Computed values

We ran r²SCAN on HSE06 geometries on the complex formed by Ga at the Al position and Zn at the Al position in sapphire (aluminum(III) oxide) (charge state +1, total spin 1, approximate point group C1) (remark: HSE06, which gave the structure, may spread the hole too far) and found that its net spin on all the Al atoms is -0.03 electrons, its net spin on all the Ga atoms is 0.00 electrons, its net spin on all the O atoms is 1.85 electrons and its net spin on all the Zn atoms is 0.18 electrons.